- rutile-structured TiO₂ with 1 aluminum substituted for titanium and 1 interstitially incorporated hydrogen per 16 formula units, lowest arrangement found, stress-free, space group P1, the ideal rutile cell's axes a ≤ b, single domain at 0 K and fixed strain: LDA (remark: the same calculation in r2SCAN+rVV10 missed its lab check; the rutile cell can't hold a distortion that may lower it; functionals disagree over twofold along one direction; undoped rutile TiO2 comes out much too soft) ⟨ε_s⟩ 138, static dielectric constant along a 96.8, static ε_r along b 121, static dielectric tensor component ε_cc 197
- polar o-Hf₀.₅Zr₀.₅O₂ with 6.25% of the cations replaced by Sr and 3.12% of the O sites left vacant as compensation, (001) film at 0% biaxial strain, one quasi-random Hf15Zr15Sr2O62 cell: r²SCAN+rVV10 (remark: not checked against measurements) mean static dielectric constant at fixed strain 23.2, through-thickness static dielectric constant at fixed strain 25.4, tr(ε_∞)/3 4.77, static dielectric constant for E ∥ a (long axis), clamped cell 20.8, strain-clamped static dielectric constant ε_bb 23.4, polar-axis (c) static dielectric constant, strain-clamped 25.4
- tetragonal (P42/nmc) HfO₂:Fe with Fe at a cation-site fraction of 6.25% and compensating V_O at an O-site fraction of 1.56%, stress-free, one quasi-random Hf30Fe2O63 cell: HSE06 (remark: the same calculation in r2SCAN+rVV10 missed its lab check; the tetragonal cell is distorted, and is tetragonal only on average) mean static dielectric constant at fixed strain 29.7, lowest principal static κ at fixed strain 19.2, intermediate principal static dielectric constant at constant strain 28.3, greatest principal value of the static relative permittivity tensor at zero strain change 41.6
- O-deficient orthorhombic Pca2_1 ZrO₂ with uncompensated vacancies on 3.12% of the O sites, (111) film at 0% biaxial strain, Zr32O62 cell: LDA (remark: not checked against measurements) mean static dielectric constant at fixed strain 24.5, through-thickness static dielectric constant at fixed strain 24.8, tr(ε_∞)/3 6.09, static dielectric constant for E ∥ a (long axis), clamped cell 21.7, strain-clamped static dielectric constant ε_bb 26.5, polar-axis (c) static dielectric constant, strain-clamped 25.2
- anatase TiO₂ supercell of 8 formula units with 2 Al substituting for Ti and 2 F for O, lowest arrangement found, stress-free, space group P2221, the ideal anatase cell's axes a ≤ b, single domain at 0 K and fixed strain: LDA (remark: the same calculation in r2SCAN+rVV10 missed its lab check) ⟨ε_s⟩ 28.1, static dielectric constant along a 34.9, static ε_r along b 34.9, static dielectric tensor component ε_cc 14.3
- polar orthorhombic (Pca21) HfO2 with Ti on 6.25% of the cation sites, (111) film at +1% biaxial strain, one quasi-random Hf30Ti2O64 cell: LDA (remark: not checked against measurements) mean static dielectric constant at fixed strain 24.1, through-thickness static dielectric constant at fixed strain 22.9, tr(ε_∞)/3 5.31, static dielectric constant for E ∥ a (long axis), clamped cell 21.2, strain-clamped static dielectric constant ε_bb 27.0, polar-axis (c) static dielectric constant, strain-clamped 24.1
- anatase TiO2 with 6 Hf for Ti in 8 formula units, one quasi-random cell, stress-free, space group C2/m, the ideal anatase cell's axes a ≤ b, single domain at 0 K and fixed strain: PBEsol (remark: the same calculation in r2SCAN+rVV10 missed its lab check) ⟨ε_s⟩ 19.8, static dielectric constant along a 22.7, static ε_r along b 21.6, static dielectric tensor component ε_cc 14.9
- polar orthorhombic (Pca21) HfO2 with In on 3.12% of the cation sites and Nb on 3.12% of the cation sites, stress-free, one quasi-random Hf30InNbO64 cell: r2SCAN mean static dielectric constant at fixed strain 22.2, static dielectric constant for E ∥ a (long axis), clamped cell 19.6, strain-clamped static dielectric constant ε_bb 24.2, polar-axis (c) static dielectric constant, strain-clamped 22.6
- tetragonal (P42/nmc) Hf₀.₅Zr₀.₅O₂:La with La at a cation-site fraction of 12.5% and compensating V_O at an O-site fraction of 3.12%, clamped to the polar phase's (001) plane at -2% biaxial strain, in its own lowest orientation, one quasi-random Hf14Zr14La4O62 cell: LDA (remark: the same calculation in r2SCAN+rVV10 missed its lab check; the tetragonal cell is distorted, and is tetragonal only on average) mean static dielectric constant at fixed strain 29.7, static relative permittivity perpendicular to the film (constant strain, fourfold axis normal to the film) 29.0, lowest principal static κ at fixed strain 27.3, intermediate principal static dielectric constant at constant strain 29.7, greatest principal value of the static relative permittivity tensor at zero strain change 32.2
- Y/Ta co-doped tetragonal Hf₀.₅Zr₀.₅O₂ (P42/nmc) with 3.12% Y and 3.12% Ta on the cation sites, stress-free, one quasi-random Hf15Zr15YTaO64 cell: r2SCAN (remark: the same calculation in r2SCAN+rVV10 missed its lab check; functionals disagree widely) mean static dielectric constant at fixed strain 89.5, lowest principal static κ at fixed strain 18.3, intermediate principal static dielectric constant at constant strain 108.8, greatest principal value of the static relative permittivity tensor at zero strain change 141.4
- orthorhombic Pca2_1 HfO₂:La (6.25% of cation sites) with compensating vacancies on 1.56% and additional uncompensated vacancies on 1.56% of the O sites, stress-free, one quasi-random Hf30La2O62 cell: PBEsol (remark: not checked against measurements; the gap is narrow, which makes responses unsure) mean static dielectric constant at fixed strain 24.9, tr(ε_∞)/3 6.11, static dielectric constant for E ∥ a (long axis), clamped cell 22.2, strain-clamped static dielectric constant ε_bb 27.3, polar-axis (c) static dielectric constant, strain-clamped 25.4
- tetragonal P42/nmc Hf₀.₅Zr₀.₅O₂, stress-free, one quasi-random Hf16Zr16O64 cell: r2SCAN (remark: the same calculation in r2SCAN+rVV10 missed its lab check; functionals disagree widely) mean static dielectric constant at fixed strain 77.3, lowest principal static κ at fixed strain 17.5, intermediate principal static dielectric constant at constant strain 106.6, greatest principal value of the static relative permittivity tensor at zero strain change 107.8